DFT results

DFT (PBEsol) run on Rh(111) with Au in a quarter of its top layer (remark: the added element's arrangement is assumed) finished: work function = 5.38 eV
RPBE//rev-vdW-DF2 run on orthorhombic rhodium silicide (Rh2Si) in Pnma, (012) surface plane, outer planes as cut: Si/Rh/Rh/Rh2 at depths of 0.0/0.2/0.3/0.9 Å, axes: 5.5 × 3.9 × 7.4 Å (remark: not checked against measurements) finished: work function = 4.61 eV
r2SCAN+rVV10 on rescaled PBEsol geometries run on hexagonal Ru (10-12) in P63/mmc, unreconstructed stepped surface, (10-11) terraces with closely spaced top two planes, PBEsol minimum-energy edge termination with 7-fold coordinated Ru as its least coordinated atom (remark: not checked against measurements) finished: work function = 4.67 eV [experiment: Ru (hcp, P63/mmc): work function = 4.71 eV (298 K)]
LDA on rescaled PBEsol geometries run on cubic NiAl intermetallic in Pm-3m, (2 2 -1) facet, vicinal of (110), no reconstruction, lowest-energy step termination at mid-range μ in PBEsol, lowest CN = 7 (Al), Al step excess of +0.5 atoms per period over bulk and terrace contributions (remark: not checked against measurements) finished: work function = 4.63 eV